Calculated properties

In₂SiGeO₇ [Cm, no. 8], -1.6% uniaxial strain along [001] / MACE-MPA-0 (machine-learned potential) / strain energy Es 1.292 meV/atom / σ_uniaxial (tensile > 0) -1.958 GPa
HfTaMoSi6 [P2], +2.4% biaxial strain in the (100) plane / SevenNet-0 (machine-learned potential) / strain energy Es 12.49 meV/atom / average in-plane stress (tensile positive) 5.447 GPa